Simulation summary

1. gaseous Cu(acac)(NH3), name: (acetylacetonato)(ammine)copper: ωB97M-V//ωB97X-D3(BJ) (remark: not checked against measurements; the ion is at best metastable) anion vertical detachment energy (the anion is in loosely held pieces) 0.91 eV
2. gaseous FeCl, name: iron monochloride: r2SCAN-D4//ωB97X-D3(BJ) (remark: not checked against measurements) anion vertical detachment energy 1.73 eV
3. gaseous AsH2(NEtMe), name: (ethylmethylamino)arsine: CCSD(T)//ωB97X-D3(BJ) (remark: not checked against measurements; spin-contaminated; the ion is at best metastable) anion vertical detachment energy 0.70 eV
4. gaseous SiF3Cl, name: chlorotrifluorosilane: ωB97M-V//ωB97X-D3(BJ) (remark: not checked against measurements) anion vertical detachment energy 2.59 eV
5. gaseous AlH(OH2), name: aquahydridoaluminium: r2SCAN-D4//ωB97X-D3(BJ) (remark: not checked against measurements) anion vertical detachment energy (the anion is in loosely held pieces) 0.84 eV
6. gaseous ZrF4(PMe3), name: tetrafluoro(trimethylphosphine)zirconium: ωB97M-V//ωB97X-D3(BJ) (remark: not checked against measurements; the ion is at best metastable) anion vertical detachment energy 0.88 eV
7. gaseous SnMe3(dmae), name: (2-dimethylaminoethoxo)trimethyltin: r2SCAN-D4//ωB97X-D3(BJ) (remark: not checked against measurements; the ion is at best metastable) anion vertical detachment energy 1.42 eV
8. gaseous ZrF4(NMe3), name: tetrafluoro(trimethylamine)zirconium: r2SCAN-D4//ωB97X-D3(BJ) (remark: not checked against measurements; the ion is at best metastable) anion vertical detachment energy 0.84 eV